A Ga atom (bonded to 4 O at 1.84 to 1.87 Å) (the 3rd highest in coupling of 3 such) in InGaZnO4 in the amorphous phase (sample 8, generated by quenching, no defect introduced) was studied in HSE06 on r²SCAN geometries (remark: such values missed their lab check; a learned potential made the glass), where its C_Q (e²qQ/h) of ⁷¹Ga equals -9.4 MHz.